DFT results

We ran DFT (PBEsol) on the FeB-type hafnium monosilicide(001) surface (slab thickness = 10.4 Å) and found that its vacuum work function is 4.09 eV.

When the (010) surface of Hf4CN (space group Cmmm) (7.6 Å film) is calculated with DFT-LDA, the vacuum work function is 3.00 eV.